Computed values

AlIn2PSb2 (F222, #22) / GGA-PBEsol / volume 23.3 Å³/atom
SnPb4STe2Se2 (C2/m, #12) / GGA-PBEsol / volume 29.5 Å³/atom
ordered HfIrCoIn0.5Ga0.5 (P-4m2, #115), under biaxial strain of -2% in the (001) plane / r²SCAN (remark: doubtful) / energy relative to the unstrained cell 14.07 meV/atom
calcium uranium silicide (CaUSi4) (Cm, #8) / SevenNet-0 (machine-learned potential) (remark: not the ground state) / shear modulus (Hill average) 24.55 GPa / Young's modulus (Hill average) 66.66 GPa / highest zone-centre vibration of the computed cell 439.3 cm⁻¹ / energy relative to the Pmma order -0.444 meV/atom / Poisson's ratio (Hill average) 0.357 / longitudinal speed of sound in a polycrystal 4.433 km/s